First-principles data

Compound  Case  Functional  Mean NN distance [Å]  Thickness t measured between outermost atomic centres [Å]  Substituent–host NN distance in the slab [Å]
Fe<sub>5</sub>Si<sub>4</sub>W  thin (110)-oriented layer, ca. 8 Å thick, in the ordered crystal's own setting, outermost Fe sites occupied by Os  PBEsol  2.376  6.855  2.384